Calculated properties

## BiZn (001) (Pbca), t_film = 8.2 Å
DFT (LDA) results
average nearest-neighbor distance ⟨dNN⟩: 2.578 angstrom
film thickness measured between the outermost atomic centers: 6.160 angstrom
shortest interatomic distance: 2.473 angstrom

## NiCu5 (C2/m), (100) surface, 6.1 Å film
DFT-r2SCAN results
average nearest-neighbor distance ⟨dNN⟩: 2.480 angstrom
film thickness measured between the outermost atomic centers: 4.129 angstrom
shortest interatomic distance: 2.446 angstrom

## tetragonal zircon bismuth orthovanadate (110), t_film = 7.8 Å
DFT-PBE results
average nearest-neighbor distance ⟨dNN⟩: 1.831 angstrom
film thickness measured between the outermost atomic centers: 7.101 angstrom
shortest interatomic distance: 1.677 angstrom

## NbHf₄C₅ (110) (I4/mmm), t_film = 6.9 Å
DFT-PBEsol results
average nearest-neighbor distance ⟨dNN⟩: 2.227 angstrom
film thickness measured between the outermost atomic centers: 4.635 angstrom
shortest interatomic distance: 2.078 angstrom

## bcc indium metal (001), t_film = 5.6 Å
DFT-PBEsol results
average nearest-neighbor distance ⟨dNN⟩: 3.199 angstrom
film thickness measured between the outermost atomic centers: 3.635 angstrom
shortest interatomic distance: 3.199 angstrom

## ThGe2 (Cmmm), (100) surface, 8.0 Å film
DFT-r2SCAN results
average nearest-neighbor distance ⟨dNN⟩: 2.734 angstrom
film thickness measured between the outermost atomic centers: 6.328 angstrom
shortest interatomic distance: 2.472 angstrom

## GaAsP₂Se₆ (R3), nanosheet, 4 monolayers
rVV10 results
average nearest-neighbor distance ⟨dNN⟩: 2.386 angstrom
separation of the outermost nuclei along the surface normal: 23.59 angstrom
mean interlayer d-spacing: 6.660 angstrom

## rhombohedral chromium trichloride, nanosheet, 1L nanosheet
r²SCAN+rVV10 results
average nearest-neighbor distance ⟨dNN⟩: 2.346 angstrom
separation of the outermost nuclei along the surface normal: 2.671 angstrom
unit cell dimension a: 5.967 angstrom